Computed values

[RPA@r²SCAN] Sc2YAlN4 [No. 99]: energy of formation = -1.68 eV per atom